{"compound": "Bi₂NiU", "space_group": "P4/nmm, No. 129", "method": "PET-OMat-S (machine-learned potential)", "remark": "not the ground state", "enthalpy of formation [eV per atom]": -0.05}
{"compound": "GaAlNb₂Zr₂", "space_group": "I4mm, No. 107", "method": "v2-sregTM", "computed band gap [eV]": 0.00}
{"compound": "C4H6N2Te2Si", "space_group": "Pmmn", "system": "at 1 GPa", "method": "HSE06+D3", "computed band gap [eV]": 3.39}
{"compound": "SnIn₃Cu₈", "space_group": "R3m, No. 160", "method": "LDA", "DOS within ~0.4 eV of E_F [states/eV per atom]": 0.225}
{"compound": "Sn₅InAg", "space_group": "P4/mmm, No. 123", "method": "PBEsol", "mean atomic volume [A^3/atom]": 26.4}
{"compound": "Bi₂Sr₂O₂Se₃", "space_group": "C2/m, No. 12", "system": "(001) biaxial strain, ε = +1.5%", "method": "r2SCAN", "total energy per atom referenced to zero strain [meV/atom]": 2.913, "average in-plane stress (σ_xx + σ_yy)/2 (tensile > 0) [GPa]": 1.306}
{"compound": "Au₅Mn₂", "space_group": "C2/m, No. 12", "system": "FM", "method": "r2SCAN", "reflectance R at λ = 589 nm [%]": 56.36, "imaginary refractive index (589 nm)": 3.010, "imaginary refractive index (193 nm)": 1.661}
{"compound": "Ga₃PdPt₂LaCa₂", "space_group": "Amm2, No. 38", "method": "PBEsol", "lowest ω_opt(Γ) (< 0 if imaginary) [1/cm]": 56.44}
{"compound": "BiIn₂Au₃Co₂", "space_group": "Pmm2, No. 25", "system": "external pressure of 8 GPa", "method": "PBEsol", "net magnetization [μB per atom]": 0.31}
{"compound": "Sn₃Pd₂Ni₂", "space_group": "Amm2, No. 38", "system": "with the lattice vectors of Ni₂Cu₂Sn₃", "method": "PBEsol", "average distance from each atom to its closest neighbor [Å]": 2.589, "average distance from the Pd site to the atoms in its nearest-neighbour shell [Å]": 2.712}
{"compound": "VZrHfS₆", "space_group": "Cm, No. 8", "system": "FM", "method": "LDA", "net magnetization [μB per atom]": 0.11}
{"compound": "PdY₈", "space_group": "P-62m, No. 189", "method": "PBEsol", "computed band gap [eV]": 0.00}